Computed values

When AgCo₁₅Sn₄ (P4/mmm) is calculated with DFT (PBEsol), the atomic volume is 12.4 A^3/atom.
When BiS₂Sc (C2/c) is calculated with PET-OMAD-S (machine-learned potential), the atomic volume is 23.8 A^3/atom.
We ran rev-vdW-DF2 on O₃S (P2₁/c) (strained +2.25% in shear between [001] and [010]) and found that its conduction-band effective mass is 0.82 m₀.
When B₂Zr₃ (P4/mbm) is calculated with HSE06 hybrid DFT, the atomic volume is 15.1 A^3/atom.
We ran evGW0@PBEsol on Cs₂Hg₂Te₃ (C2/m) and found that its calculated Eg is 1.01 eV.
We ran rev-vdW-DF2 on V5S4Se6 (P3m1) (on the lattice of Sn5S4Se6) and found that its magnetization M is 0.39 μB per atom.
We ran SevenNet-l3i5 (machine-learned potential) on BCIr₂ (P6̄m2) and found that its enthalpy of formation is 0.45 eV per atom.
We ran DD-PBE0 on H8N2ClF (F-43m) (at 5 GPa) and found that its calculated Eg is 9.69 eV.
We ran DFT (PBE) on Na3FeAs2 (Ibam) and found that its magnetization M is 0.00 μB per atom.
We ran DFT (PBEsol) on BaSiS3 (C2/m) (remark: doubtful) and found that its orientationally averaged effective hole mass (harmonic average) is 1.143 m₀.
When Cu₃V (Pmmn) is calculated with PET-OMat-S (machine-learned potential), the Debye characteristic temperature from elastic data is 362.2 K.
We ran TASK on CGaMnTa (P6̄m2) and found that its magnetization M is 0.68 μB per atom.
We ran PBEsol+DMFT on Al₂CoY (Cmcm) and found that its maximum long-time d-shell magnetic moment in the paramagnetic phase is 0.129 μB, its maximum equal-time d-shell moment is 1.363 μB and its mass enhancement m*/m is 1.143.
When Ag₆CaGa₂ (P4/mmm) is calculated with WC, the enthalpy of formation is -0.18 eV per atom.
When CKN (Cc) (at 1.5 gigapascals) is calculated with DFT (PBEsol), the median photon energy of the optical transitions is 9.965 eV.
We ran DFT (PBEsol) on Hf₂Mo₂O₁₀Ti (R3m) and found that its enthalpy of formation is -2.73 eV per atom.
When Ni₃PtTa₈ (I4₁22) is calculated with DFT (PBEsol), the density of states within about 0.4 eV of the Fermi energy is 0.862 states/eV per atom and the energy relative to the ordered P422 structure is 2.547 meV atom⁻¹.
We ran DFT (PBEsol) on C₂GeSeZr₄ (P6̄m2) and found that its atomic volume is 16.1 A^3/atom.
When K2NbVS4 (P-6m2) is calculated with SevenNet-l3i5 (machine-learned potential), the atomic volume is 20.0 A^3/atom.
We ran MACE-MPA-0 (machine-learned potential) on Nb₈Pd (Fmmm) and found that its enthalpy of formation is -0.06 eV per atom.
We ran MEAM (force field) on CoCr₃ (Pm3̄n) (-0.8% [001] uniaxial strain) and found that its atomic volume is 12.2 A^3/atom.
We ran Hartree-Fock on MoO₁₂W₃ (I4mm) and found that its E_onset (α = 10 μm⁻¹) is 10.11 eV, its reflectance R at λ = 589 nm is 8.325 %, its refractive index n (λ = 589 nm) is 1.811, its refractive index n (λ = 193 nm) is 1.946 and its extinction coefficient k at 193 nm is 0.000.
We ran r2SCAN meta-GGA on Pt2In (P63/mmc) (+1% biaxial strain in the (0001) plane) and found that its density of states within about 0.2 eV of the Fermi energy is 0.299 states/eV per atom, its strain-induced change in total energy is 4.278 meV atom⁻¹ and its mean in-plane stress σ∥ (positive = tensile) is 3.952 GPa.
When CeFTe (P6₃/mmc) is calculated with SevenNet-l3i5 (machine-learned potential), the lowest q = 0 optical phonon frequency ν_opt (minus sign if imaginary) is 63.86 cm^-1.
We ran MS0 on VO2 (C2/m) and found that its calculated Eg is 0.00 eV. Experimentally, VO2 (P21/c) has a band gap of 0.6 eV.
When La2WO6 (C2/m) is calculated with DFT (PBEsol), the enthalpy of formation is -3.09 eV per atom. Experimentally, La2WO6 (phase not stated) has a formation enthalpy of -2807 kJ/mol, or -3.233 eV/atom.
When O₃PbRu (Pnma) (at 8 gigapascals) is calculated with DFT (PBEsol), the density of states within about 0.4 eV of the Fermi energy is 0.701 states/eV per atom.
When BeHg₃STe₃ (Pmm2) is calculated with PET-OMAD-S (machine-learned potential), the atomic volume is 28.2 A^3/atom.
We ran r2SCAN meta-GGA on CuGaO₃SSr₂ (P4/nmm) (strained +3.6% in shear between [001] and [110]) and found that its orientationally averaged effective hole mass (harmonic average) is 1.071 m₀, its strain-induced change in total energy is 3.474 meV atom⁻¹ and its shear stress component is 2.144 GPa.
When C₃MoTaTi₂ (P1̄) (+1% (010) biaxial strain, out-of-plane dimension fixed) is calculated with r2SCAN meta-GGA, the avg. NN distance rNN is 2.114 Å, the shortest center-to-vertex distance in the C coordination polyhedron is 2.099 Å and the distance from C to its farthest first-shell neighbor is 2.252 Å.
When Ge₄Pb₅Si₇ (Pm) (keeping the Sn₅Ge₄Si₇ lattice) is calculated with N12, the density of states within about 0.4 eV of the Fermi energy is 0.286 states/eV per atom.
We ran r²SCAN+rVV10 on MgPbSe₂ (Pmmn) and found that its atomic volume is 28.8 A^3/atom.